Computed values

Q: What does ωB97M-V//ωB97X-D3(BJ) give for the FeBr₂⁻ + CO channel of dissociative attachment to FeBr₂(CO) in the gas phase (remark: not checked against measurements)?
A: The thermochemical threshold at 0 K is -1.78 eV.

Q: What does r2SCAN-D4//ωB97X-D3(BJ) give for the electron-attachment-induced cleavage of vapor-phase AlCl₂(PH₃) into neutral AlCl(PH₃) and the atomic chlorine anion (remark: not checked against measurements)?
A: The thermochemical threshold at 0 K is 0.22 eV.

Q: What does r2SCAN-D4//ωB97X-D3(BJ) give for the gas-phase dissociative electron attachment e⁻ + VMe2 → VMe⁻ + CH3 (remark: not checked against measurements)?
A: The thermochemical threshold at 0 K is 1.82 eV.

Q: What does CCSD(T)//ωB97X-D3(BJ) give for the electron-induced dipolar dissociation of gaseous BiOF into O⁻ and BiF⁺ (remark: not checked against measurements)?
A: The thermochemical threshold at 0 K is 10.65 eV.

Task: estimate the B2GP-PLYP-D3(BJ)//ωB97X-D3(BJ) result for the Ru(C₂H₄)(CO)⁻ + CO channel of dissociative attachment to Ru(C₂H₄)(CO)₂ in the gas phase (remark: not checked against measurements; spin-contaminated).
Answer: thermochemical threshold at 0 K 0.90 eV

Task: estimate the ωB97M-V//ωB97X-D3(BJ) result for Ta(OH)₂⁻ formation by electron attachment to gas-phase TaO(OH)₂ with loss of a neutral oxygen atom (remark: not checked against measurements).
Answer: thermochemical threshold at 0 K 7.27 eV

Q: What does r2SCAN-D4//ωB97X-D3(BJ) give for fragmentation of a free LiF molecule into atomic lithium and the F⁻ anion upon electron capture (remark: not checked against measurements)?
A: The thermochemical threshold at 0 K is 2.45 eV.

Q: What does r2SCAN-D4//ωB97X-D3(BJ) give for the gas-phase DI channel e⁻ + TeOBr₂ → 2e⁻ + TeBr₂⁺ + O (remark: not checked against measurements)?
A: The thermochemical threshold at 0 K is 12.21 eV.

Q: What does PBE0-D3(BJ)//ωB97X-D3(BJ) give for the gas-phase dissociative electron attachment e⁻ + MoCl(OMe) → MoCl⁻ + OCH3 (remark: not checked against measurements; a ground state's spin is unsure)?
A: The thermochemical threshold at 0 K is 2.27 eV.

Task: estimate the CCSD(T)//ωB97X-D3(BJ) result for the gas-phase dissociative electron attachment e⁻ + SiMe(OH)2 → SiMe(OH) + OH⁻ (remark: not checked against measurements).
Answer: thermochemical threshold at 0 K 2.12 eV

Task: estimate the r2SCAN-D4//ωB97X-D3(BJ) result for the gas-phase dissociative ionization e⁻ + AlCl2(StBu) → AlCl(StBu)⁺ (rearranged) + Cl + 2 e⁻ (remark: not checked against measurements).
Answer: thermochemical threshold at 0 K 11.58 eV

Task: estimate the B2GP-PLYP-D3(BJ)//ωB97X-D3(BJ) result for the gas-phase dissociative ionization e⁻ + aniline → Ph⁺ + NH2 + 2 e⁻ (remark: this method's mean absolute error is over its lab check's limit).
Answer: thermochemical threshold at 0 K 12.57 eV